Calculated properties

1. SbSe (Imm2), -3% biaxial strain in the (010) plane: LDA density of states within about 0.2 eV of the Fermi level 0.097 states/eV per atom
2. ZrPt7 (Fm-3m), +3% uniaxial strain along [111], other dimensions held: v2-sregTM density of states within about 0.2 eV of the Fermi level 1.007 states/eV per atom
3. hexagonal O₃Y₂ (P3̄m1, #164), -3% axial strain in the [112̄0] direction: r2SCAN mean electron mass 0.81 m_e
4. AlCoFe (I4mm, #107): PBEsol orbital moment of the most magnetic element 0.045 μB
5. CoRh (P4/nmm, #129): PBEsol (remark: without LO-TO splitting) top optical phonon 257 cm-1
6. Ag₂AlMgSc₄ (R3̄m, #166): PET-OMat-S (machine-learned potential) lowest optical phonon at the zone centre (negative if imaginary) 62.15 cm⁻¹
7. MgY2O4 (Cmce): HSE06 calculated smallest direct gap 5.750 eV
8. Pb₂Pt₅Sc (I4/mmm, #139): PET-OMAD-S (machine-learned potential) elastic constant C44 19.95 GPa, Poisson's ratio (Hill average) 0.287, longitudinal speed of sound in a polycrystal 2.690 km/s, transverse speed of sound in a polycrystal 1.470 km/s, elastic Debye temperature 180.7 K
9. FePd₆Pt (P4/mmm, #123): PET-OMat-S (machine-learned potential) elastic constant C44 83.25 GPa, Poisson's ratio (Hill average) 0.315, longitudinal speed of sound in a polycrystal 4.194 km/s, transverse speed of sound in a polycrystal 2.179 km/s, elastic Debye temperature 294.6 K
10. Al₂Fe₆Pb₃Sn (Imm2, #44), 9 GPa: PBEsol density of states within about 0.4 eV of the Fermi level 0.627 states/eV per atom, spin polarisation near the Fermi level -49.99 %, largest spin moment on one atom 1.768 μB
11. Mo2ZrVSe8 (Pmm2): HSE12s net moment 0.1 μB/atom
12. Cd₂Hg₃S₆Zn (Cm, #8): MACE-MPA-0+D3(BJ) (machine-learned potential) lowest optical phonon at the zone centre (negative if imaginary) 19.22 cm⁻¹
13. Ba₇Bi₃S₂ (I4/mmm, #139): SevenNet-l3i5 (machine-learned potential) (remark: without LO-TO splitting) top optical phonon 193 cm-1
14. Ir₂Pt (P3̄m1, #164): HSE06 calculated band gap 0.0 eV
15. BaV3O8 (C2/m), on the lattice of CaV3O8: PBEsol density of states within about 0.4 eV of the Fermi level 0.304 states/eV per atom, spin polarisation near the Fermi level 67.55 %, largest spin moment on one atom 0.761 μB
16. Au₉MnNb₂ (P4/mmm, #123): PET-OMat-S (machine-learned potential) bulk modulus 135 GPa
17. sinoite (N₂OSi₂), shear strain of +3.6% between the [100] and [010] directions: HSE06 mean distance to the nearest neighbour 1.661 Å, shortest distance from O to its first shell of neighbours 1.622 Å, longest distance from O to its first shell of neighbours 1.623 Å
18. CdCu₂Se₄Si (Ama2, #40): r2SCAN density of states within about 0.4 eV of the Fermi level 0.339 states/eV per atom
19. NaMnBi (P4/nmm): PBEsol (remark: doubtful) mean electron mass 0.13 m_e
20. Ba3Mg4Zn2Sb6 (P31m), -1.6% uniaxial strain along [11-20]: HSE06 mean electron mass 0.30 m_e
21. GaInP₂ (P3m1, #156), -4.5% biaxial strain in (0001), no Poisson relaxation: r2SCAN mean distance to the nearest neighbour 2.361 Å, shortest distance from Ga to its first shell of neighbours 2.310 Å, longest distance from Ga to its first shell of neighbours 2.338 Å
22. SnC (R3m): r2SCAN volume 16 Å³/atom
23. Ti2FePd9 (P4/mmm): PBEsol elastic constant C13 165.9 GPa, elastic constant C33 279.7 GPa, elastic constant C44 123.5 GPa, largest spin moment on one atom 3.424 μB, Poisson's ratio (Hill average) 0.305, longitudinal speed of sound in a polycrystal 5.514 km/s
24. Al₂AsCuSe₂ (I4̄m2, #119), keeping the CuAl₂PSe₂ lattice: MS-B86bl mean electron mass 0.22 m_e
25. AlB₂N₂P (P3m1, #156): MACE-MPA-0 (machine-learned potential) volume 10 Å³/atom
26. CuLi₂Sr (Cmcm, #63): HSE06 lowest optical phonon at the zone centre (negative if imaginary) 52.23 cm⁻¹
27. C4H7BrClNS2 (Cc), at 0.5 GPa: HSE06+D3 lattice constant a 14.76 Å, lattice constant b 5.570 Å, lattice constant c 12.00 Å, density 2.020 g/cm³, mean distance to the nearest neighbour 1.362 Å, shortest distance from H to its first shell of neighbours 1.086 Å
28. AlHg₇ (Fm3̄m, #225): r2SCAN+SOC density of states within about 0.2 eV of the Fermi level 0.294 states/eV per atom
29. Al₆CuRu₂ (C2/c, #15): PBEsol bulk modulus 116 GPa
30. ZrNi4Zn2Ge (P4/mmm): HSE06 density of states within about 0.2 eV of the Fermi level 0.259 states/eV per atom
31. Pb2Ti3O8 (C2/m): mBJ hole mass (harmonic mean over directions) 0.720 m_e
32. C₁₆H₈N₂ (P1̄, #2), 3 GPa: LDA mean electron mass 1.60 m_e